DFT results

At the DFT-LDA level, tetragonal Sc₅SiS₄ in I4/m, #87 shows a volume per atom of 17.1 A^3/atom.
At the GGA-PBEsol level, cobalt at the nickel position (site 2 of 2) in rhombohedral titanium nickel silicide (TiNi₃Si₈) in R3̄m, #166 (substituted fraction x = 1/12) shows a substitution energy of -0.73 eV.
According to r2SCAN meta-GGA, the (101̄0) surface of hexagonal Zr₃RhGa₅ intermetallic in P6̄2m, #189 (film 17.2 angstroms in thickness) has a mean nearest-neighbour distance of 2.611 Å, an extent of the slab's atomic coordinates along the surface normal of 15.86 Å and a minimum distance between any two atoms of 2.523 Å.
At the DFT-LDA level, the (001) surface of orthorhombic Cu₂Al intermetallic in Cmcm, #63 (film 10.6 angstroms in thickness) shows a vacuum work function of 4.92 eV.
According to PET-OMAD-S (machine-learned potential), a neutral tellurium-on-arsenic antisite defect in tetragonal CuIn₂AsTe₂ in I4̄m2, #119 (pure-element reservoirs, 30-atom supercell) has a defect formation energy of 0.21 eV.
At the HSEsol level, neutral krypton in an interstitial position in tetragonal silver cadmium aluminum selenide (AgCd₂AlSe₄) in I4̄2m, #121 (calculated in a cell of 32 atoms) shows a theoretical largest eigenvalue gap in the neighborhood of the Fermi level of 1.276 eV and a theoretical energy gap between occupied and unoccupied states of 1.276 eV.
At the GGA-PBEsol level, ZrTi2Pt2NiGe3 in Cm shows a compression modulus of 160 GPa.
At the GGA-PBEsol level, a neutral Sb vacancy (site 6 of 6) in Ga5AlSb6 in Pm (24-atom cell, from the pure elements) shows a defect formation energy of 2.71 eV.
At the HSEsol level, Ta substituting for Nb (next to 6 Mo, 6 Nb and 2 W) in Nb5W2Mo5 in C2/m (1 in 15) shows a DOS near E_F (about ±0.4 eV) of 0.483 states/eV per atom.
At the r2SCAN meta-GGA level, orthorhombic ScFe₁₂ intermetallic in Immm, #71 shows a lattice parameter a of 4.754 Å, a lattice constant b of 8.366 Å and a c lattice constant of 8.366 Å.
According to HSE06 hybrid DFT, Ca2ScTaO6 in Fm-3m has a formation enthalpy of -3.23 eV per atom.
At the MS-B86bl level, rhombohedral Co₃PdNi intermetallic in R3m, #160 shows a DOS near E_F (about ±0.2 eV) of 0.926 states/eV per atom, a near-E_F spin polarization of -65.72 % and a largest atomic spin magnetic moment of 1.900 μB.
According to GGA-PBEsol, the (110) surface of monoclinic Au₅In intermetallic in P2/m, #10 (film 5.7 angstroms in thickness) (remark: doubtful: the cells may differ in a second way, such as a distortion that only some of them made, so their differences needn't come from the stated change) has a surface formation energy of 0.86 J/m^2.
According to r2SCAN meta-GGA, BaSrS12 in C2 has a formation enthalpy of -0.63 eV per atom.
According to GGA-PBEsol, a (110) slab of MgMnRhPt intermetallic (around 9 angstroms thick, outermost magnesium swapped out for lithium) has a mean nearest-neighbour distance of 2.581 Å, a thickness d from the bottommost to the topmost atom of 7.140 Å and a minimum distance d_min from a substitution site to any atom in the rest of the slab of 2.698 Å.
According to HSE06 hybrid DFT, the (110) surface of CsKAgSb in Ama2 (10.2 Å film) has a theoretical minimum direct band gap of 1.030 eV.
At the r2SCAN meta-GGA level, zirconium at the tantalum position in rhombohedral Ba₂BiTaO₆ (substituted fraction x = 1/4) (remark: doubtful: the moment doesn't fit the electron count, so bands are partly filled on this k-mesh) shows a net spin magnetisation per cell of 0.767 μB and a largest atomic spin magnetic moment of 0.049 μB.
At the r2SCAN+SOC level, indium at the silicon position in orthorhombic Mo₄C₃Si in Pmm2, #25 (substituted fraction x = 1/4) shows a DOS near E_F (about ±0.4 eV) of 0.385 states/eV per atom.
According to GGA-PBEsol, a (001) slab of Pd₄Au₅ intermetallic (~12 Å slab cut parallel to {100} of the cubic parent structure, with Cu occupying the outermost Au sites) has a vacuum work function of 5.00 eV.
According to DFT-LDA, the (112̄0) surface of rhombohedral MgLaPd₄In₂ intermetallic in R3̄m, #166 (film 11.3 angstroms in thickness) has a DOS near E_F (about ±0.2 eV) of 0.525 states/eV per atom.
At the HSEsol level, the (100) surface of tetragonal barium manganese germanide (BaMn₂Ge₂) in I4/mmm, #139 (film 6.0 angstroms in thickness) (remark: doubtful: it includes the strain energy of another functional's geometry) shows a surface formation energy of 1.32 J/m^2.
At the HSE06 hybrid DFT level, the (100) surface of monoclinic titanium molybdenum silicide (Ti₂Mo₃Si₄) in P2₁/c, #14 (film 12.3 angstroms in thickness) shows a theoretical band gap of 0.00 eV.
At the r2SCAN+rVV10 level, tetragonal Ni₇Ge₂Si in I4/mmm, #139 shows a DOS near E_F (about ±0.2 eV) of 0.440 states/eV per atom.
According to SCAN, Cs2KRbTe4Se2 in Cm has a theoretical band gap of 0.76 eV.